1. Sc2GaAlO6 [P-6m2, hexagonal], -1% (0001) biaxial strain: HSE06 computed smallest direct gap 5.403 eV